{"formula": "Ga2B3N3P2", "sg": "#119", "case": "under 9 GPa pressure", "xc": "HSE06", "remark": "doubtful", "near-Fermi-level density of states (DOS, window half-width ≈ 0.2 eV) [states/eV per atom]": 0.172}
{"formula": "Ti2Pt3Ni3", "sg": "#47", "xc": "r2SCAN", "remark": "doubtful: the average over energy may be far from the value at the Fermi level itself, and can even change the other way", "near-Fermi-level density of states (DOS, window half-width ≈ 0.2 eV) [states/eV per atom]": 0.296}
{"formula": "Ga4Bi2SeS", "sg": "#119", "xc": "r2SCAN", "near-Fermi-level density of states (DOS, window half-width ≈ 0.2 eV) [states/eV per atom]": 0.291}
{"formula": "Zr2Ti4GeAs2", "sg": "#38", "case": "under 4.5 GPa pressure", "xc": "r2SCAN", "near-Fermi-level density of states (DOS, window half-width ≈ 0.2 eV) [states/eV per atom]": 0.424}
{"formula": "TiCoCuNi", "sg": "#216", "case": "fixed TiCoCuAl cell", "xc": "r2SCAN+SOC", "remark": "doubtful", "near-Fermi-level density of states (DOS, window half-width ≈ 0.2 eV) [states/eV per atom]": 0.805, "maximum spin magnetic moment on a single atom [μ_B]": 1.695, "largest orbital moment magnitude on any atom [μ_B]": 0.058}
{"formula": "TaCo2", "sg": "#227", "case": "ferromagnetic order", "xc": "OFR2", "near-Fermi-level density of states (DOS, window half-width ≈ 0.2 eV) [states/eV per atom]": 1.303, "spin polarization ratio near the Fermi energy [%]": -22.97, "maximum spin magnetic moment on a single atom [μ_B]": 0.349}
{"formula": "Hf5W4", "sg": "P-3m1", "xc": "PBEsol", "near-Fermi-level density of states (DOS, window half-width ≈ 0.2 eV) [states/eV per atom]": 1.198}
{"formula": "Nd2Co2Al", "sg": "#71", "case": "under 5 GPa pressure", "xc": "BEEF-vdW", "near-Fermi-level density of states (DOS, window half-width ≈ 0.2 eV) [states/eV per atom]": 1.488, "spin polarization ratio near the Fermi energy [%]": 51.18, "maximum spin magnetic moment on a single atom [μ_B]": 3.092}